Computed values

HfNb2TiO8 [Pm, #6], at 2 GPa
functional: LAK
DOS near EF (about ±0.4 eV): 0.426 states/eV per atom